DFT results

With HSE, we obtain for O on the P site (O_P) (site 2 of 6) in WMo₃P₆As₂ (space group Cm) (1 in every 18 substituted) a near-Fermi-level density of states (DOS, window half-width ≈ 0.4 eV) of 0.130 states/eV per atom.
Calculations on the neutral Si vacancy (V_Si) in Ti₆Ge₂Si (space group P31m) (54-atom host supercell) with r2SCAN+SOC yield a near-Fermi-level density of states (DOS, window half-width ≈ 0.4 eV) of 0.686 states/eV per atom.
Calculations on a neutral Ba vacancy in Ba2AuIn3Al4 (space group P-4m2) (30-atom cell) with r2SCAN+D4 yield a near-Fermi-level density of states (DOS, window half-width ≈ 0.4 eV) of 0.380 states/eV per atom.
With HSE, we obtain for Au on the Ir site (Au_Ir) (next to 1 Cr and 11 Ir) in CrIr₈ (space group I4/mmm) (1 in every 24 substituted) a near-Fermi-level density of states (DOS, window half-width ≈ 0.4 eV) of 0.624 states/eV per atom.
Calculations on Fe substituting for Ru in La3Ru (space group Pnma) (1 in 8) with r²SCAN yield a near-Fermi-level density of states (DOS, window half-width ≈ 0.4 eV) of 1.050 states/eV per atom.
Calculations on Ta3NbFe12 (space group Im-3m) with GGA-PBEsol yield a near-Fermi-level density of states (DOS, window half-width ≈ 0.4 eV) of 1.215 states/eV per atom, a spin polarisation of the electronic states near the Fermi level of -33.20 %, a largest atomic spin magnetic moment of 1.030 μ_B, a MCA energy (positive for easy-axis anisotropy) of 0.000 meV/atom, a MAE per unit volume (positive for easy-axis anisotropy) of 0.000 MJ/m³ and a μ_orb of the most magnetic element of 0.046 μ_B.
With GGA-PBEsol, we obtain for Re substituting for Al in AlB2 (space group P-3m1) (1 in 18) a near-Fermi-level density of states (DOS, window half-width ≈ 0.4 eV) of 0.136 states/eV per atom.
With AM05, we obtain for Hf on the vanadium site (Hf_V) in VZn₇ (space group Fm3̄m) (1 in every 4 substituted) a near-Fermi-level density of states (DOS, window half-width ≈ 0.4 eV) of 0.489 states/eV per atom.
With DFT-LDA, we obtain for Pt₂Ag₇ (space group P6̄2m) a near-Fermi-level density of states (DOS, window half-width ≈ 0.4 eV) of 0.395 states/eV per atom.
With HISS, we obtain for Zn on the Ga site (Zn_Ga) in Ti₁₀Ga₆C (space group P3̄1m) (1 in every 18 substituted) a near-Fermi-level density of states (DOS, window half-width ≈ 0.4 eV) of 0.564 states/eV per atom.
Calculations on Ag on the Zn site (Ag_Zn) in CaMgZn₂Al₂ (space group P3̄m1) (1 in every 12 substituted) with GGA-PBEsol yield a near-Fermi-level density of states (DOS, window half-width ≈ 0.4 eV) of 0.396 states/eV per atom.
Calculations on Si on the C site (Si_C) in MgSc₂CSb (space group P2/m) (1 in every 6 substituted) with vdW-DF-C09 yield a near-Fermi-level density of states (DOS, window half-width ≈ 0.4 eV) of 0.525 states/eV per atom.
With PBEsol+D3(BJ)-ATM, we obtain for UBiTe (space group P4/nmm) a near-Fermi-level density of states (DOS, window half-width ≈ 0.4 eV) of 2.241 states/eV per atom, a spin polarisation of the electronic states near the Fermi level of 86.05 % and a largest atomic spin magnetic moment of 2.403 μ_B.
Calculations on a neutral Ca vacancy (next to 6 Ca and 9 Ga) in Ca3Ga5 (space group P21/m) (32-atom cell) with r²SCAN yield a near-Fermi-level density of states (DOS, window half-width ≈ 0.4 eV) of 0.326 states/eV per atom.
With r2SCAN+SOC, we obtain for Hg substituting for In (16-fold site) in Cu7In6 (space group R-3m) (1 in 24) a near-Fermi-level density of states (DOS, window half-width ≈ 0.4 eV) of 0.326 states/eV per atom.
Calculations on Sc₂CS (space group R3̄m) with GGA-PBEsol yield a near-Fermi-level density of states (DOS, window half-width ≈ 0.4 eV) of 0.102 states/eV per atom.